Simulation summary

Within r2SCAN+rVV10, Rb2Pd2NpTe4 [C2/m] is found to have a Pd 4d partial density of states at the Fermi level per eV per Pd atom of 0.61, a Np 6d partial density of states at the Fermi level per eV per Np atom of 0.12, a Np 5f partial density of states at the Fermi level per eV per Np atom of 0.56, a Te 5s partial density of states at the Fermi level per eV per Te atom of 0.013 and a Te 5p partial density of states at the Fermi level per eV per Te atom of 0.49.

Within r2SCAN, YMg2Pd5 [I4/mmm] is found to have an Y 4d partial density of states at the Fermi level per eV per Y atom of 0.44 and a Pd 4d partial density of states at the Fermi level per eV per Pd atom of 0.11.